PET-MAD-S 1.6 (machine-learned potential) gives stannite Ag2ZnSnS4 a volume per atom of 22.9 Å³ per atom.
DFT (r2SCAN) predicts that Rb2AsGeH [#11] has a volume per atom of 28.5 Å³ per atom.
DFT (r2SCAN) gives Zr5WZn2 intermetallic [#139] a volume per atom of 19.5 Å³ per atom.
EAM (force field) gives FeCoPt5 intermetallic [#160] a volume per atom of 13.8 Å³ per atom.
PET-OMat-S (machine-learned potential) gives Pt2Pd3Si4 (platinum palladium silicide) [#156] a volume per atom of 16.4 Å³ per atom.
DFT (PBEsol) predicts that IrAg7 intermetallic [#225] has a volume per atom of 16.2 Å³ per atom.
DFT (PBEsol) predicts that U2RhCd8 intermetallic [#123] has a volume per atom of 21.9 Å³ per atom.
AM05 gives Ta2TiSiC4 [#156] (+2% biaxial strain in the (10-10) plane) a volume per atom of 12.9 Å³ per atom.
SevenNet-0 (machine-learned potential) predicts that Pb2HfNbO6 (lead hafnium niobium oxide) [#123] has a volume per atom of 14.2 Å³ per atom.
DFT (PBEsol) predicts that Co4FePtNi12 intermetallic [#2] (-1% uniaxial strain along [100]) has a volume per atom of 10.7 Å³ per atom.
DFT (PBEsol) predicts that MnAg3Se4 (manganese silver selenide) [#121] (spins alternating (101) planes) has a volume per atom of 23.7 Å³ per atom.
DFT (r2SCAN) predicts that Sr3MnFeO7 (strontium manganese iron oxide) [#63] (remark: not the ground state) has a volume per atom of 12.3 Å³ per atom.